First-principles data

MgNiFeO(PO4)2 (space group Pnma) by HSE06 -> calculated smallest direct gap 1.27 eV
tetragonal Ag4Au5Pd4 (space group I4/m, #87) by r2SCAN -> 4d-projected electron count per Pd site in the occupied bands 9.4, occupied Pd 4d band center relative to the Fermi level -2.07 eV, 4d-projected electron count per Ag site in the occupied bands 9.9, occupied Ag 4d band center relative to the Fermi level -4.38 eV, 5d-projected electron count per Au site in the occupied bands 9.8, occupied Au 5d band center relative to the Fermi level -4.14 eV
orthorhombic CoDySi2 (space group Cmcm, #63) by r2SCAN -> Co–Si nearest-neighbor distance 2.20 Å, Dy–Si nearest-neighbor distance 3.01 Å
Y2CuAl3 (space group P3m1) by r2SCAN -> real part ε1 of the complex permittivity for 633 nm light -5.1, optical dielectric constant (imaginary part, 633 nm) 18
monoclinic AgP2 (space group C2/m, #12) by r2SCAN -> g(EF) 0.051 per eV per atom
hexagonal AgAuGa (space group P-6m2, #187) by r2SCAN -> unscreened Drude plasma frequency ħω_p 7.27 eV, minimum unscreened plasma energy over polarizations 6.35 eV, lowest-energy plasmon 12.28 eV, −ε1/ε2 at 633 nm 0.89, solar-weighted absorptance of an optically thick sample 24 %, visible light transmission (VLT) through a 10 nm film 21 %
HfZr2As2 (space group P4/mbm) by r2SCAN -> g(EF) 0.37 per eV per atom
cubic Nd2O7Tc2 (space group Fd-3m, #227) by HSE06 (remark: 4f levels left out) -> calculated smallest direct gap 2.97 eV